{"compound": "clean (110) facet of W", "system": "reaction Zr(NMe2)4 → C8H23N4Zr* + H* (by C-H scission; Zr(NMe2)4 = tetrakis(dimethylamido)zirconium) at a full inhibitor layer of butanethiol (bound by BuSH → C4H9* + S* + ½ H2; 2.7 per nm²), 1.48 nm² cell", "method": "r2SCAN+rVV10", "QTAIM charge of the reacting W atom at the transition state [e]": 0.32, "QTAIM charge of the reacting C atom at the transition state [e]": 0.52, "QTAIM charge of the reacting H atom at the transition state [e]": -0.26}